First-principles data

Gd2MgIrO6 (P21/c) by DFT-r2SCAN => mass of O₂ liberated in step 1 per unit mass of starting material 5.1 %
Ba2Ru3O10 (C2/m), (001) surface, slab: large by learned potential, on a structure that it relaxed and DFT didn't => H adsorption energy from a machine-learned potential (geometry optimized with that potential, not DFT) -1.73 eV, E_ads of CH₃ (MLIP energy and geometry, no DFT relaxation) 0.35 eV, MLIP adsorption energy of H relative to that of CH₃ (MLIP-relaxed structure, no DFT relaxation) -2.08 eV
Ga₃YCaO₇ (#35) by DFT-r2SCAN => ρ 4.71 g/cc, energy above the lowest-energy combination of other phases 57 meV atom⁻¹, cohesive energy per atom 5.54 eV per atom
Al₂Si₂O₇ (#15) by r2SCAN (on a learned potential's structures, which DFT didn't relax again where its forces were small, with any size correction from that potential's own relaxations) => 3D migration barrier of interstitial H 1.05 eV